WC gives HfCuGe (P63mc) (on the lattice of HfCuSn) a calculated VBM–CBM gap of 0.00 eV. DD-r²SCANH gives AgInCl₄ (I4̄) (P = 6 GPa) a calculated VBM–CBM gap of 4.78 eV. HSE12s gives TaCo2In (Fm-3m) a calculated VBM–CBM gap of 0.00 eV. HSE predicts that Mn₂FePb (P4/mmm) has a calculated VBM–CBM gap of 0.00 eV. HSE predicts that YAg2GaSi (Cmcm) has a calculated VBM–CBM gap of 0.00 eV. GGA-PBEsol gives Nb₃Au₂ (I4/mmm) (under uniaxial strain of +1.5% in the [100] direction) a calculated VBM–CBM gap of 0.00 eV. HSE predicts that Rb4IBr3F4 (Amm2) has a calculated VBM–CBM gap of 3.28 eV. HSE predicts that Mg₂ZnN₂ (C2/m) has a calculated VBM–CBM gap of 1.72 eV. PBEsol+DMFT gives K₂LaRuO₆ (Fm3̄m) a calculated VBM–CBM gap of 0.00 eV. HSE predicts that Na₃AgAu₂C₆ (C2/m) has a calculated VBM–CBM gap of 1.85 eV. SCAN gives ScAl₃C₃ (P6₃/mmc) a calculated VBM–CBM gap of 0.28 eV. HISS gives PtCuAsS₂ (Cmc2₁) (remark: doubtful) a calculated VBM–CBM gap of 0.97 eV. MS-PBEl predicts that ZrAlSb2 (Amm2) has a calculated VBM–CBM gap of 0.00 eV. v2-sregTM gives Fr5CuO2Po (P4/mmm) (+0.5% uniaxial strain along [110]) (remark: doubtful: the gap is so narrow that the bands may be crossed or inverted) a calculated VBM–CBM gap of 0.06 eV. GGA-PBEsol predicts that Nb2V3Fe (R-3m) (+3% biaxial strain in the (0001) plane, other dimensions held) has a calculated VBM–CBM gap of 0.00 eV. r²SCAN gives PtS (P4₂/mmc) (under uniaxial strain of +2% in the [100] direction, other dimensions fixed) a calculated VBM–CBM gap of 0.67 eV. In experiments on unstrained PtS (P42/mmc), the band gap is 0.64 eV (thermal gap). TASK predicts that K2InGaH4 (Amm2) has a calculated VBM–CBM gap of 2.10 eV. HSE predicts that Sr2CaSnTe4 (P2/m) has a calculated VBM–CBM gap of 2.32 eV. HSEsol gives Co₇In (Fm3̄m) a calculated VBM–CBM gap of 0.00 eV. HSE predicts that Mg₂Ge (P6̄2m) has a calculated VBM–CBM gap of 0.00 eV. When Mg2Ge (antifluorite, Fm-3m) is measured, the band gap is 0.54 eV (298 K). rVV10 predicts that trigonal GeSb₄Te₇ (under uniaxial strain of +0.8% in the [11̄00] direction) (remark: doubtful: the gap is so narrow that the bands may be crossed or inverted) has a calculated VBM–CBM gap of 0.12 eV. Experimentally, GeSb4Te7 (amorphous) has an optical gap of 0.5 eV (film, optical transmission). GW (G₀W₀@r²SCAN) predicts that In₂C₃N₆ (C2/m) has a calculated VBM–CBM gap of 2.52 eV. GGA-PBEsol gives InGa₃P₂Sb₂ (P4̄m2) (-3% (001) biaxial strain) (remark: doubtful: the gap is so narrow that the bands may be crossed or inverted) a calculated VBM–CBM gap of 0.05 eV. HSE predicts that Mn2SnS4 (Cmmm) has a calculated VBM–CBM gap of 1.59 eV. HSE gives La₃ZnIn₂ (P4/mmm) a calculated VBM–CBM gap of 0.00 eV. r²SCAN gives TiVNb₂N₂ (Imm2) a calculated VBM–CBM gap of 0.00 eV. TASK gives In₄GaP₃Sb₂ (Imm2) a calculated VBM–CBM gap of 0.60 eV. r²SCAN gives Cu₂CdPbTe₄ (I4̄2m) a calculated VBM–CBM gap of 0.00 eV. PBEsol+D3 predicts that Cl₃F (Cmc2₁) (P = 8 GPa) has a calculated VBM–CBM gap of 1.19 eV. HSE predicts that ZrRuIrSi₂ (I4̄m2) has a calculated VBM–CBM gap of 0.00 eV. SCAN0 predicts that Ba₅Bi₂OSe (P4/mmm) has a calculated VBM–CBM gap of 1.80 eV. DFT-LDA predicts that Cu₂VTeS₃ (Cm) (+0.75% (001) biaxial strain) has a calculated VBM–CBM gap of 0.00 eV.